GGA-PBEsol predicts that AlIrRuHf [No. 216] has a ΔEf of -0.9 eV atom⁻¹.